Task: estimate the r2SCAN+rVV10 result for Li$_{2}$CoO$_{2}$ (I$\bar{4}$m2).
Answer: volume 10 Å³ per atom